DFT results

Q: What does scalar-relativistic r2SCAN give for a single gas-phase pair of neutral Fe and Rb atoms (most stable electronic state found)?
A: The energy of the next electron configuration found above the lowest (1.3 Å apart) is 0.77 eV, the energy of the next electron configuration found above the lowest (1.4 Å apart) is 0.95 eV, the energy of the next electron configuration found above the lowest (1.5 Å apart) is 0.92 eV, the energy of the next electron configuration found above the lowest (1.6 Å apart) is 0.49 eV, the energy of the next electron configuration found above the lowest (1.8 Å apart) is 0.09 eV and the energy of the next electron configuration found above the lowest (2 Å apart) is 0.21 eV.

Task: estimate the scalar-relativistic r2SCAN result for a single gas-phase pair of neutral Si and Cr atoms (most stable electronic state found).
Answer: energy of the next electron configuration found above the lowest (1.1 Å apart) 0.07 eV, energy of the next electron configuration found above the lowest (1.2 Å apart) 0.32 eV, energy of the next electron configuration found above the lowest (1.8 Å apart) 0.85 eV and energy of the next electron configuration found above the lowest (2 Å apart) 0.31 eV

Task: estimate the scalar-relativistic r2SCAN result for a single gas-phase pair of neutral As and Au atoms (most stable electronic state found).
Answer: energy of the next electron configuration found above the lowest (1.5 Å apart) 0.99 eV

Q: What does scalar-relativistic r2SCAN give for an isolated pair of neutral Be and Re atoms (lowest electronic state found)?
A: The energy of the next electron configuration found above the lowest (0.15 Å apart) is 0.94 eV, the energy of the next electron configuration found above the lowest (0.2 Å apart) is 0.47 eV, the energy of the next electron configuration found above the lowest (0.25 Å apart) is 0.01 eV, the energy of the next electron configuration found above the lowest (0.3 Å apart) is 0.68 eV, the energy of the next electron configuration found above the lowest (0.9 Å apart) is 0.69 eV and the energy of the next electron configuration found above the lowest (1 Å apart) is 0.13 eV.

Task: estimate the scalar-relativistic r2SCAN result for a single gas-phase pair of neutral Co and Sb atoms (most stable electronic state found).
Answer: energy of the next electron configuration found above the lowest (1.2 Å apart) 1 eV, energy of the next electron configuration found above the lowest (1.3 Å apart) 0.10 eV, energy of the next electron configuration found above the lowest (1.4 Å apart) 0.03 eV, energy of the next electron configuration found above the lowest (1.5 Å apart) 0.17 eV, energy of the next electron configuration found above the lowest (1.6 Å apart) 0.02 eV and energy of the next electron configuration found above the lowest (1.8 Å apart) 0.05 eV

Q: What does scalar-relativistic r2SCAN give for an isolated pair of neutral Se and Rb atoms (lowest electronic state found)?
A: The energy of the next electron configuration found above the lowest (0.4 Å apart) is 0.06 eV, the energy of the next electron configuration found above the lowest (0.6 Å apart) is 0.63 eV, the energy of the next electron configuration found above the lowest (0.7 Å apart) is 0.68 eV, the energy of the next electron configuration found above the lowest (1 Å apart) is 0.47 eV, the energy of the next electron configuration found above the lowest (1.1 Å apart) is 0.14 eV and the energy of the next electron configuration found above the lowest (1.2 Å apart) is 0.65 eV.

Task: estimate the scalar-relativistic r2SCAN result for a single gas-phase pair of neutral Mn and Sn atoms (most stable electronic state found).
Answer: energy of the next electron configuration found above the lowest (0.3 Å apart) 0.89 eV, energy of the next electron configuration found above the lowest (0.45 Å apart) 0.78 eV, energy of the next electron configuration found above the lowest (0.8 Å apart) 0.25 eV, energy of the next electron configuration found above the lowest (0.9 Å apart) 0.12 eV, energy of the next electron configuration found above the lowest (1 Å apart) 0.13 eV and energy of the next electron configuration found above the lowest (1.1 Å apart) 0.21 eV

Task: estimate the scalar-relativistic r2SCAN result for a single gas-phase pair of neutral He and Hf atoms (most stable electronic state found).
Answer: energy of the next electron configuration found above the lowest (1.3 Å apart) 0.64 eV, energy of the next electron configuration found above the lowest (1.4 Å apart) 0.54 eV, energy of the next electron configuration found above the lowest (1.5 Å apart) 0.44 eV, energy of the next electron configuration found above the lowest (1.6 Å apart) 0.36 eV, energy of the next electron configuration found above the lowest (1.8 Å apart) 0.26 eV and energy of the next electron configuration found above the lowest (2 Å apart) 0.19 eV

Q: What does scalar-relativistic r2SCAN give for a single gas-phase pair of neutral Mo and Ba atoms (most stable electronic state found)?
A: The energy of the next electron configuration found above the lowest (2.4 Å apart) is 0.03 eV and the energy of the next electron configuration found above the lowest (2.6 Å apart) is 0.30 eV.

Task: estimate the scalar-relativistic r2SCAN result for a single gas-phase pair of neutral Ti and Re atoms (most stable electronic state found).
Answer: energy of the next electron configuration found above the lowest (0.3 Å apart) 0.78 eV, energy of the next electron configuration found above the lowest (0.35 Å apart) 0.13 eV, energy of the next electron configuration found above the lowest (0.4 Å apart) 0.96 eV, energy of the next electron configuration found above the lowest (0.45 Å apart) 0.48 eV, energy of the next electron configuration found above the lowest (0.5 Å apart) 0.03 eV and energy of the next electron configuration found above the lowest (0.6 Å apart) 0.06 eV

Task: estimate the scalar-relativistic r2SCAN result for a single gas-phase pair of neutral P and Hf atoms (most stable electronic state found).
Answer: energy of the next electron configuration found above the lowest (0.25 Å apart) 0.08 eV, energy of the next electron configuration found above the lowest (0.35 Å apart) 0.83 eV, energy of the next electron configuration found above the lowest (0.5 Å apart) 0.96 eV, energy of the next electron configuration found above the lowest (0.7 Å apart) 0.18 eV, energy of the next electron configuration found above the lowest (0.9 Å apart) 0.03 eV and energy of the next electron configuration found above the lowest (1.1 Å apart) 0.85 eV

Task: estimate the scalar-relativistic r2SCAN result for a single gas-phase pair of neutral Nb and Cd atoms (most stable electronic state found).
Answer: energy of the next electron configuration found above the lowest (1.4 Å apart) 0.74 eV, energy of the next electron configuration found above the lowest (1.5 Å apart) 0.75 eV, energy of the next electron configuration found above the lowest (1.6 Å apart) 0.80 eV, energy of the next electron configuration found above the lowest (1.8 Å apart) 0.83 eV, energy of the next electron configuration found above the lowest (2 Å apart) 0.74 eV and energy of the next electron configuration found above the lowest (2.2 Å apart) 0.37 eV